Formula; Symmetry; System; Method; Result
ScNiAl2; Cmcm; -; r²SCAN; "resistivity at 300 K (a) 12 μΩ cm; resistivity at 300 K (b) 21 μΩ cm; resistivity at 300 K (c) 24 μΩ cm"
Sm3Ga; Pm-3m; -; r²SCAN; "superconducting temperature at other mu star without 4f moments (0.10) 10 K; superconducting temperature at other mu star without 4f moments (0.16) 7.8 K"
GeSbP; Pm; at 300 kelvin; r2SCAN+rVV10; "median speed (heat carriers along the best direction) 1.8 km/s; median lifetime (heat carriers along the best direction) 48 ps"
LaRhC2; P4_1; -; HSE06+SOC; "undoped conductivity over relaxation time (a, 300 K) 0.14 ×10¹⁸ per Ω m s; undoped conductivity over relaxation time (a, 600 K) 2.3 ×10¹⁸ per Ω m s; undoped conductivity over relaxation time (a, 900 K) 7.0 ×10¹⁸ per Ω m s; undoped conductivity over relaxation time (c, 300 K) 0.045 ×10¹⁸ per Ω m s; undoped conductivity over relaxation time (c, 600 K) 0.61 ×10¹⁸ per Ω m s; undoped conductivity over relaxation time (c, 900 K) 1.5 ×10¹⁸ per Ω m s"
BaYAgS3; Cmcm; -; r²SCAN; formation energy -1.91 eV per atom
scheelite-type potassium perruthenate; -; -; PBEsol+U; static dielectric constant 7.2
Sn5Se4; P2_1/c; -; r2SCAN+rVV10; "highest phonon frequency 207 cm-1; highest longitudinal phonon frequency at gamma 207 cm-1; mean phonon frequency 107 cm-1; Debye temperature of the mean phonon frequency 205 K; widest phonon gap 12 cm-1; zero point energy 19.9 meV/atom"
Na2GeO3 (sodium germanate); Cmc2_1; valence-band holes; r2SCAN+SOC; "Seebeck coefficient at 900 K (doping 1e+18 per cm³) 855 μV/K; Seebeck coefficient at 900 K (doping 1e+19 per cm³) 657 μV/K; Seebeck coefficient at 900 K (doping 1e+20 per cm³) 458 μV/K; Seebeck coefficient at 900 K (doping 1e+21 per cm³) 259 μV/K"